First-principles data

clean (0001) face of Al2O3 in the alpha phase, Br atom (bonded to Al of the surface) of reacted SiBr4 (split into Br3Si (on Al and O) and Br (on Al)), coverage 0.73 per nm²; PBEsol ΔSCF on r²SCAN+rVV10 geometries (remark: its lab check passed, but had no case like this; other products may be lower); binding energy Eb of the bromine 3d5/2 level with respect to the vacuum level of the surface without adsorbates (calibrated to one measured line): 73.20 eV
formation of [Bi(NO3)(H2O)7]²⁺ from [Bi(H2O)8]³⁺ and NO3⁻ in aqueous solution with release of H2O, ligand, in any protonation state: nitrate; r²SCAN-D4/SMD//B3LYP-D4 with no outer waters (remark: the same calculation in ωB97M-V/SMD missed its lab check; the method's mean absolute error on like measurements is 8.8 log units); log10 of the stability constant at 25 °C: 3.0
gas-phase reaction SrCl2 → SrCl + Cl; a collision-limit estimate on ωB97M(2)//PBE0-D3(BJ) (remark: not checked against measurements); upper-limit estimate of log10(k∞ / s⁻¹) at T = 200 °C: -35.3; upper-limit estimate of log10(k∞ / s⁻¹) at T = 300 °C: -26.4; upper-limit estimate of log10(k∞ / s⁻¹) at T = 400 °C: -20.1
TiN(111), with a full layer of O in the places of the next N, and H on one O in three, F atom (bonded to Ti of the surface; one of 2 alike) of reacted SF6 (split into F4S (with no bond to the surface) and 2 × F (on Ti)), coverage 1.08 per nm²; RPBE ΔSCF on r²SCAN+rVV10 geometries (remark: not checked against measurements; an idealized termination; other products may be lower); F 1s XPS chemical shift referenced to F bonded to S in the free SF6 molecule after addition of the adsorbate-free surface's work function: -6.62 eV
4H-SiC, O_{C} defect, 4H polytype, hexagonal (h) C site, charge +1, 1 unpaired electron, no free-carrier scattering, 1e20 defects/cm³, averaged over directions; HSE06 (partly with r²SCAN force constants) + T-matrix and Boltzmann transport (remark: the same calculation in r2SCAN missed its lab check on dopants that give free carriers; the defect's scattering is probably a little low; leaves out scattering by the defect's spin or reorientation; from a small supercell, whose images affect the defect strongly); kL (T = 200 K): 369 W/m-K; kL (T = 400 K): 158 W/m-K; kL (T = 600 K): 107 W/m-K
the reaction CH3C(CH)OH* → CH3C(CH)O* + H* on Ru(10-15); rev-vdW-DF2 (remark: not checked against measurements); surface reaction energy ΔE, each adsorbate in its own cell: -0.67 eV
bare Mo(110) surface, reaction [C5H13O2Si]* + Mo(NtBu)2(NMe2)2 → NMe2* + [C5H13O2Si]Mo(NtBu)2(NMe2)* (Mo(NtBu)2(NMe2)2 = bis(tert-butylimido)bis(dimethylamido)molybdenum) at a full inhibitor layer of trimethoxy(propyl)silane (bound by Si(nPr)(OMe)3 → SiC5H13O2* + CH2O* + ½ H2; 2.0 per nm²), 1.54 nm² cell; r²SCAN+rVV10 (remark: not checked against measurements; from a constrained structure, not a true saddle); apparent barrier (transition state vs. separated reactants): 2.20 eV; reaction barrier from the adsorbed state: 3.10 eV
amorphous InGaZnO4 with 6.9×10¹⁴ OH/cm², HfCl4 adsorbed, 1.16 nm² cell; r²SCAN+rVV10 (remark: includes a rearrangement of the surface; one patch of a glass that a learned potential made; the adsorbed molecule has a nearly broken bond; the slab has a lower form); shortest Hf–O distance between the molecule and the surface (Hf in the molecule, O in the surface): 1.91 Å; shortest Cl–Ga distance between the molecule and the surface (Cl in the molecule, Ga in the surface): 2.29 Å; shortest Cl–Zn distance between the molecule and the surface (Cl in the molecule, Zn in the surface): 2.53 Å; maximum Hf-Cl bond elongation upon adsorption: 23 %; net Bader charge of the adsorbed molecule: -0.15 e
monoclinic HfO2(001) slab contacted on both sides by TiN(111), Hf atom (bonded to 5 O at 1.99 to 2.39 Å and 1 Ti at 2.96 Å; 2.7 Å into the monoclinic HfO2(001) from the electrode's outer plane) in a stack; r²SCAN ΔSCF (remark: atoms' shifts narrowly missed their lab check; one small model of the interface; a final state screened by an electron from the metal, up to 1 eV under the poorly screened one; the oxide's binding energies are probably too high); offset of the solid's Fermi-referenced Hf 4f binding energy from the vacuum-referenced Hf 4f ionization energy of gaseous HfF4: -8.85 eV
electron-induced cleavage of a free SnH(NH2)2 molecule into neutral SnH(NH2), the NH2⁺ fragment ion and 2 outgoing electrons; r²SCAN-D4//ωB97X-D3(BJ) (remark: not checked against measurements); thermochemical threshold Eth(0 K): 12.69 eV
a-SiO2 surface at a coverage of 4.1 OH/nm², band of the umbrella of CH3 bonded to Si (2 modes per cell) at the reacting site after the step O-H* + SiMe3(NMe2) → O-SiMe2(NMe2)* + CH4, 1.5 nm² cell; r²SCAN+rVV10 (remark: one small patch, and a learned potential made the glass; noisy force constants; the product may have lower forms); contribution of the assigned motion to the band: 79 %
HfO2 in Pca21, No. 29, (Ti_{Hf}–F_{O}) defect complex, in its lowest form at each charge; DFT-HSE06 (remark: not checked against measurements); relaxation volume in charge state -1 with the Fermi level at the valence band maximum: 2.8 Å³; defect relaxation volume in charge state -1 at EF = E_CBM: 1.4 Å³
ferroelectric LiTaO3, N_{i} defect; G0W0 from r²SCAN + r²SCAN relaxation energies (remark: a lower state may be missing; the host's gap is unsure; not converged with the cell's size; not checked against measurements); charge-state transition level (3+/2+) referenced to the VBM: 2.16 eV; charge-state transition level (0/-) referenced to the VBM: 3.43 eV
Si2N2O in Cmc21, F on O's site next to interstitial H, charge -2, C1 symmetry, local vibrational mode: the only one, mainly a stretch of Si-H; RPBE at r²SCAN's lattice (remark: the structure may be metastable in r2SCAN); harmonic vibrational wavenumber: 1783 cm⁻¹
zinc-blende-type Al0.75Sc0.25N alloyed with B at a cation fraction of 2.08%, stress-free, one quasi-random Al35Sc12BN48 cell; r²SCAN+rVV10; effective coordination number of N: 3.8; average bond length lav of N: 1.920 Å
bare monoclinic WO3(001), ordered monolayer of the thiol C12H10S (R-SH → RS* + H*, R = biphenyl-4-yl, H* on a surface anion); rev-vdW-DF2 (remark: not checked against measurements; a small difference, which magnifies errors; at one density or more, protons moved, so the layer isn't quite the equation's product); differential reaction energy per molecule from 1.84 to 3.69 molecules/nm² (negative = favorable): -1.5 eV
three-coordinated Ge defect (2 × Ge, 1 × O neighbors) near the interface of Ge(001) with GeO2, 0.9 Å into the Ge from interface 1, total charge 0, reaction: Ge-H + H2O → Ge-OH + H2; DFT-r2SCAN (remark: one path at one site in one model; an end point may not be fully relaxed; more than one step, with one saddle converged; the path dips below its start; not checked against measurements); ETS − EIS: 0.87 eV
amorphous indium gallium zinc oxide (In:Ga:Zn = 2:3:1 in atomic ratio) with interstitial hydrogen, 174-atom sample no. 6, Fermi level at the conduction band minimum, against ½H2; DFT-HSE06 (remark: a learned potential made the glass; not checked against measurements; includes a lasting rearrangement of the glass); formation energy at the energetically preferred site for a hydroxyl beside a pair of trapped electrons, net charge -1: -0.59 eV
amorphous In-Ga-Zn oxide (In:Ga:Zn = 1:4:1), O atom (bonded to 1 In, 1 Ga and 1 Zn; 3.07 Å from the defect) at an O vacancy holding one H (charge +1; as H on metal; the missing O was bonded to 3 Ga; nearest metals Ga at 1.8 Å, Ga at 2.0 Å, Ga at 2.1 Å, Ga at 2.8 Å and Ga at 3.4 Å); DFT-r2SCAN (remark: not checked against measurements; a learned potential made the glass; without the cell's charged background, about 0.2 eV higher per unit of positive charge; with the core hole its sign may differ); initial-state ΔBE(O 1s) vs. the O mean in the defect-free film: -0.01 eV; initial-state O 1s core-level binding energy shift relative to the same atom in the defect-free structure: 0.20 eV
amorphous indium gallium zinc oxide with an atomic ratio of In:Ga:Zn = 2:2:1, O atom (bonded to 2 Ga and 1 Zn at 1.83 to 2.02 Å), defect-free, quenched sample 1; r²SCAN with semicore states (remark: such values missed their lab check; a learned potential made the glass); NQCC C_Q for ¹⁷O: 4.59 MHz
oxygen vacancy complexed with SH in the vicinity of the SiO2/InGaZnO4 interface (both amorphous, model 2), 0.5 Å into the amorphous InGaZnO4 from interface 1; HISS (remark: one site in one model; includes a wider rearrangement of the stack; a lower structure may be missing; the passivant doesn't stay bonded at the defect; not checked against measurements); passivation reaction energy (negative if exothermic) exchanging atoms with orthorhombic S8 and H2 molecules (Fermi level at mid-gap of amorphous InGaZnO4): -1.39 eV; ΔE of the reaction defect + H2S → passivated defect + 1/2 H2 at EF = midgap of amorphous InGaZnO4 (ΔE < 0 exothermic): -0.89 eV
the gas-phase reaction PdCp(allyl) + NH3 → PdCp(NH2) + propene; transition-state theory on PBE0-D3(BJ) (remark: not checked against measurements; the saddle lies below the separated products; a ground state's spin is unsure; the barrier from the reactants' complex may be much higher); common logarithm of the pseudo-unimolecular rate constant in s⁻¹ at 200 °C with the co-reactant at 100 Pa: -7.7; common logarithm of the pseudo-unimolecular rate constant in s⁻¹ at 300 °C with the co-reactant at 100 Pa: -5.8; common logarithm of the pseudo-unimolecular rate constant in s⁻¹ at 400 °C with the co-reactant at 100 Pa: -4.6
alpha-GaN, (N_{i}–Ge_{Ga}) defect complex, charge 0, Cs symmetry, atom: the defect's N, with 1 N and 2 Ga as neighbours; DFT-r2SCAN; Einstein frequency along the stiffest axis (all other atoms fixed): 816 cm⁻¹; second-highest vibrational wavenumber from the single-atom partial Hessian (all other atoms frozen): 813 cm⁻¹; lowest vibrational wavenumber from the single-atom partial Hessian (all other atoms frozen): 348 cm⁻¹
C vacancy near the SiO2/4H-SiC interface, with SiO2 on both polar faces, 3.1 Å into the 4H-SiC from interface 2, the C face, (000-1), of 4H-SiC against SiO2, at a site bonded to 4 Si; HISS (remark: one site in one model; the carrier is trapped on other atoms nearby; the same calculation in HSE06 missed its lab check); disproportionation energy U_eff for 2 D^q → D^(q+1) + D^(q−1), q = +1: 0.20 eV; disproportionation energy U_eff for 2 D^q → D^(q+1) + D^(q−1), q = 0: 1.14 eV; disproportionation energy U_eff for 2 D^q → D^(q+1) + D^(q−1), q = -1: 0.29 eV
hydrogen-covered silicon (001)-2×1 surface containing nonrebonded SB steps, reaction Si2H6(g) + H* → SiH3* + SiH4(g) (exchange with a surface group; the molecule's Si atom gives one of its own H atoms to the leaving group, and takes the surface's) at a surface Si atom at a step's edge, 4.73 nm² cell; ωB97M-V//r²SCAN+rVV10 (remark: not checked against measurements); pre-reaction adsorption energy, negative when bound: -0.39 eV; reaction energy from separated reactants to separated products: -0.20 eV; energy of the adsorbed products relative to the separated reactants, before desorption: -0.47 eV; desorption energy of the gaseous product: 0.27 eV
reaction in water of the H2F3⁻ anion with the silicon nitride model compound Si(OH)3-N(SiH3)2 to break the Si–N bond, 3 further explicit waters, etchant at 1 mol/L, associative path; ωB97M-V/SMD//B3LYP-D4 (remark: this method missed its lab check; ωB97M-V's Si-N barriers are far below those from measured etch rates); largest free energy barrier at 25 °C measured from the reactants or any preceding minimum: 50.2 kJ/mol; base-10 logarithm of the per-bond Eyring rate in s⁻¹ at 25 °C and an etchant concentration of 1 mol L⁻¹: 4.0; log10 of the dilute-limit bimolecular TST rate constant per bond in M⁻¹ s⁻¹ at 25 °C: 4.0
[Cr(C2H4NO2)(H2O)4]²⁺ dissolved in water, octahedral, quartet, ligand bound by 1 amine N and 1 carboxyl O; ligand, in any protonation state: glycinate; B3LYP-D4/C-PCM with no outer waters; O–H bond length of the H with the most positive partial charge: 0.974 Å; E_ZPE: 453.0 kJ/mol; coordination number of Cr: 6
initially bare diamond(100), with symmetric dimers (2×1), after adsorbing 15.8 H per nm², 1.01 nm² cell; r²SCAN+rVV10 (remark: r2SCAN+rVV10's magnetism here may be an artefact; this method missed its lab check on level shifts); E_HOMO of the slab (vs. vacuum level): -4.39 eV; lowest unoccupied state of the slab, referenced to the vacuum level: -0.44 eV
vacant Zr site in free-standing monolayer 1T-ZrS2; rev-vdW-DF2 (remark: depends on the cell's size; not checked against measurements); q = 0 formation energy w.r.t. hcp Zr: 6.99 eV; defect formation energy in the neutral charge state, Zr-rich limit: 6.99 eV; defect formation energy in the neutral charge state, S-rich limit: 2.29 eV
amorphous indium gallium zinc oxide with an atomic ratio of In:Ga:Zn = 3:2:1, O atom (neighbours Ga at 1.86 Å (which has 4 O), In at 2.13 Å (4 O), In at 2.44 Å (6 O), In at 2.44 Å (6 O); 2.93 Å from the defect) at an O vacancy (charge +1; the missing O was bonded to 3 In and 1 Ga; nearest metals In at 1.9 Å, In at 2.3 Å, In at 2.5 Å, Ga at 2.8 Å and In at 3.8 Å); DFT-r2SCAN (remark: a learned potential made the glass; it may ionize in a larger cell; this form is never the stable one in HSE06); atomic s spin population ρs in the PAW sphere: 0.006 electrons; p-projected spin density integrated over the atomic PAW sphere: 0.057 electrons
reactant complex of the gas-phase ligand exchange Al(CH3CH(CH3)O)(CH3)2 + BH3 → AlH(CH3)2 + BH2OCH(CH3)2, singlet; r²SCAN-D4//ωB97X-D3(BJ) (remark: not checked against measurements); relative enthalpy ΔH at 298 K (isolated reactants taken as zero): -139.6 kJ/mol
ferroelectric t-PbTiO3(001) (P4mm) between (001)-oriented palladium plates with no voltage across them, 17 cation planes thick, ending in TiO2, fcc Pd strained to fit the film, abrupt single-domain model; PBEsol with a finer k-mesh on r²SCAN+rVV10 geometries (remark: the same calculation in HSE06 missed its lab check; carriers spilled into the film in r2SCAN+rVV10, so barriers and fields reflect a pinned band edge, not the interface); electron injection barrier at the electrode from which the polarization points away: 0.87 eV; Φn (P pointing toward the interface): -0.09 eV; p-type SBH (polarization away from the interface): 0.79 eV; hole barrier height for polarization directed toward the interface: 1.75 eV